Computed values

Compound & Case & Functional & Remark & Result \\
\hline
non-crystalline In-Zn oxide of metal composition In:Zn = 2:1 & O atom (bonded to 2 In and 2 Zn at 1.99 to 2.37 Å), quenched sample no. 7, free of defects & HSE06 on r2SCAN geometries & such values missed their lab check; a learned potential made the glass & ¹⁷O NMR quadrupolar coupling parameter C_Q 3.71 MHz \\
non-crystalline Ga-Zn oxide of metal composition Ga:Zn = 5:1 & O atom (bonded to 3 Ga; 3.54 Å from the defect) at an O vacancy with one H 2.1 Å away (charge -1; as H on metal; the missing O was bonded to 3 Ga; the metals nearest to the vacant site are Ga at 1.5 Å, Ga at 1.6 Å, Ga at 2.1 Å, Ga at 3.2 Å and Zn at 3.3 Å) & HSE06 on r2SCAN geometries & such values missed their lab check; a learned potential made the glass; metals trap two of the electrons & ¹⁷O NMR quadrupolar coupling parameter C_Q 5.76 MHz \\
non-crystalline In-Zn oxide of metal composition In:Zn = 1:2 & O atom (bonded to 4 Zn; 2.76 Å from the defect) at interstitial H (charge -1; as H on metal; nearest metals In at 1.8 Å, Zn at 1.9 Å, Zn at 2.1 Å, In at 2.9 Å and In at 2.9 Å) & HSE06 on r2SCAN geometries & such values missed their lab check; a learned potential made the glass; usually not the lowest form at this charge & ¹⁷O NMR quadrupolar coupling parameter C_Q -2.12 MHz \\
amorphous oxide with a metal composition of In:Ga:Zn = 2:3:1 & O atom (bonded to 1 In and 2 Ga at 1.88 to 2.08 Å), quenched sample no. 8, free of defects & HSE06 on r2SCAN geometries & such values missed their lab check; a learned potential made the glass & ¹⁷O NMR quadrupolar coupling parameter C_Q 3.56 MHz \\
non-crystalline In-Ga oxide of metal composition In:Ga = 2:1 & O atom (bonded to 1 In and 2 Ga; 3.85 Å from the defect) at an O vacancy holding two H (charge 0; as two H on metals; the missing O was bonded to 4 In; nearest metals In at 2.2 Å, In at 2.2 Å, In at 2.3 Å, In at 2.4 Å and Ga at 3.7 Å) & r²SCAN & such values missed their lab check; a learned potential made the glass & ¹⁷O NMR quadrupolar coupling parameter C_Q 4.44 MHz; electric field gradient asymmetry parameter 0.40 \\
non-crystalline Ga-Zn oxide of metal composition Ga:Zn = 1:1 & O atom (neighbours Ga at 1.93 Å (which has 4 O), Ga at 1.94 Å (4 O), Ga at 1.97 Å (4 O), Zn at 2.20 Å (4 O); 1.89 Å from the defect) at an O vacancy (charge +2; the missing O was bonded to 2 Ga and 1 Zn; nearest metals Ga at 1.7 Å, Ga at 2.0 Å, Zn at 2.3 Å, Ga at 2.6 Å and Ga at 2.7 Å) & LAK on r2SCAN geometries & such values missed their lab check; a learned potential made the glass; the sign means little, as η is near 1 & ¹⁷O NMR quadrupolar coupling parameter C_Q -2.69 MHz; electric field gradient asymmetry parameter 0.81 \\
amorphous oxide with a metal composition of In:Ga:Zn = 10:1:1 & O atom (bonded to 3 In; to 4 In without the defect; 3.59 Å from the defect) at an O vacancy with one H 2.5 Å away (charge -1; as H on metal; the missing O was bonded to 3 In and 1 Ga; the metals nearest to the vacant site are Ga at 1.6 Å, In at 2.1 Å, In at 2.2 Å, In at 2.4 Å and In at 3.6 Å) & LAK on r2SCAN geometries & such values missed their lab check; a learned potential made the glass; the structure isn't a minimum in HSE06; metals trap two of the electrons, and in HSE06 such forms are almost never as stable as charge +1; the sign means little, as η is near 1 & ¹⁷O NMR quadrupolar coupling parameter C_Q 0.96 MHz \\
amorphous In-Zn oxide (In:Zn = 5:1) & O atom (bonded to 3 In; 3.03 Å from the defect) at two interstitial H from a split H2 (charge 0; as one H on metal and a hydroxyl; the metals nearest to either H are In at 1.8 Å, Zn at 2.3 Å, Zn at 2.4 Å, In at 2.8 Å and In at 2.8 Å) & LAK on r2SCAN geometries & such values missed their lab check; a learned potential made the glass & ¹⁷O NMR quadrupolar coupling parameter C_Q 7.57 MHz \\
non-crystalline In-Ga oxide of metal composition In:Ga = 1:5 & O atom (bonded to 3 Ga; 3.97 Å from the defect) at interstitial H (charge -1; as a hydroxyl; nearest metals Ga at 2.5 Å, Ga at 2.5 Å, Ga at 2.6 Å, Ga at 2.6 Å and Ga at 3.0 Å) & LAK on r2SCAN geometries & such values missed their lab check; a learned potential made the glass; metals trap two of the electrons, and in HSE06 such forms are almost never as stable as charge +1 & ¹⁷O NMR quadrupolar coupling parameter C_Q 6.39 MHz \\
amorphous oxide with a metal composition of In:Ga:Zn = 1:3:6 & O atom (bonded to 2 Ga and 1 Zn; 2.84 Å from the defect) at interstitial H (charge -1; as H on metal; nearest metals Zn at 1.6 Å, In at 2.2 Å, Zn at 2.6 Å, Ga at 2.7 Å and Ga at 3.1 Å) & HSE06 on r2SCAN geometries & such values missed their lab check; a learned potential made the glass; usually not the lowest form at this charge; includes a lasting rearrangement of the glass & ¹⁷O NMR quadrupolar coupling parameter C_Q 5.78 MHz \\
amorphous In-Ga-Zn oxide (In:Ga:Zn = 2:1:3) & O atom (bonded to 4 In; 4.00 Å from the defect) at an O vacancy (charge 0; the missing O was bonded to 3 In and 1 Zn; nearest metals In at 1.9 Å, Zn at 2.3 Å, In at 2.4 Å, In at 2.5 Å and Zn at 2.8 Å) & LAK on r2SCAN geometries & such values missed their lab check; a learned potential made the glass; it may ionize in a larger cell & ¹⁷O NMR quadrupolar coupling parameter C_Q -1.91 MHz \\
amorphous In-Ga-Zn oxide (In:Ga:Zn = 1:4:1) & O atom (bonded to 1 In and 2 Ga; 3.80 Å from the defect) at an O vacancy (charge 0; the missing O was bonded to 1 In and 2 Ga; nearest metals Ga at 1.3 Å, In at 1.9 Å, Ga at 2.0 Å, Zn at 3.3 Å and Ga at 3.4 Å) & r²SCAN & such values missed their lab check; a learned potential made the glass & ¹⁷O NMR quadrupolar coupling parameter C_Q 6.21 MHz; electric field gradient asymmetry parameter 0.51 \\
non-crystalline In-Ga oxide of metal composition In:Ga = 1:2 & O atom (bonded to 2 In and 1 Ga at 1.79 to 2.17 Å) (the higher in coupling of 2 such), quenched sample no. 3, free of defects & r²SCAN & such values missed their lab check; a learned potential made the glass & ¹⁷O NMR quadrupolar coupling parameter C_Q 5.56 MHz; electric field gradient asymmetry parameter 0.28 \\
amorphous In-Ga-Zn oxide (In:Ga:Zn = 3:2:1) & O atom (bonded to 2 Ga and 1 Zn; 3.43 Å from the defect) at interstitial H (charge -1; as a hydroxyl; nearest metals Ga at 2.5 Å, Ga at 2.6 Å, Ga at 2.6 Å, In at 2.8 Å and In at 2.8 Å) & r²SCAN & such values missed their lab check; a learned potential made the glass; it may ionize in a larger cell; metals trap two of the electrons, and in HSE06 such forms are almost never as stable as charge +1; includes a lasting rearrangement of the glass; the sign means little, as η is near 1 & ¹⁷O NMR quadrupolar coupling parameter C_Q 4.70 MHz; electric field gradient asymmetry parameter 0.94 \\
amorphous Ga-Zn oxide (Ga:Zn = 2:1) & O atom (bonded to 1 Ga and 2 Zn; 2.76 Å from the defect) at an O vacancy holding two H (charge +2; as one H on metal and a hydroxyl; the missing O was bonded to 2 Ga and 1 Zn; nearest metals Ga at 1.8 Å, Ga at 1.9 Å, Zn at 3.2 Å, Ga at 3.4 Å and Ga at 3.5 Å) & HSE06 on r2SCAN geometries & such values missed their lab check; a learned potential made the glass & ¹⁷O NMR quadrupolar coupling parameter C_Q -2.38 MHz \\